Ag4Ir5 (space group I4/mmm, #139) by MACE-MPA-0 (machine-learned potential) => min. optical phonon freq. at Γ (imag. as negative) 36.38 cm^-1
La2O7Si2 (space group C2/m, #12) by MACE-MPA-0 (machine-learned potential) => min. optical phonon freq. at Γ (imag. as negative) 51.45 cm^-1
GaHg2LiTe4 (space group I-4, #82) by MACE-MPA-0 (machine-learned potential) => min. optical phonon freq. at Γ (imag. as negative) 28.20 cm^-1
HfSi2Zr (space group P4/mmm, #123), +3% strain applied along the [100] axis by SevenNet-l3i5 (machine-learned potential) => min. optical phonon freq. at Γ (imag. as negative) 78.43 cm^-1